Crystal  Space group  Case  Theory  Calculated E_gap [eV]
Au2PdInSn4  P2/m  -  LDA  0.00
Ba2OCl2  Cmmm  -  r2SCAN  3.46
cesium silver antimony iodide  P4/mmm  uniaxial strain ∥ [110]: -1.5%  PBE+D3  0.00
L21 Ru2TiSn  -  same cell size and shape as Ru2FeSn  LDA  0.00